Computed values

Calculations on an adatom of Sb on free-standing monolayer 2H-MoS2 with dielectric-dependent range-separated hybrid r²SCAN yield a most stable charge with Fermi level in mid gap of 0.00 e, a highest stable charge of 1 e and a lowest stable charge of -1 e. With rev-vdW-DF2, we obtain for free-standing 2H-WSe2 monolayer with B at the Se site a most stable charge with Fermi level in mid gap of -1 e.